With r²SCAN, we obtain for ErIrSn (P-62m) a root-mean-square Fermi velocity of 3.80 10⁵ m/s, a plasma frequency along a of 2.95 eV, a plasma frequency along b of 2.95 eV and a plasma frequency along c of 4.43 eV.
With r²SCAN, we obtain for MnIr₂ (Cm) a root-mean-square Fermi velocity of 3.24 10⁵ m/s, a plasma frequency along a of 2.60 eV, a plasma frequency along b of 4.56 eV and a plasma frequency along c of 2.75 eV.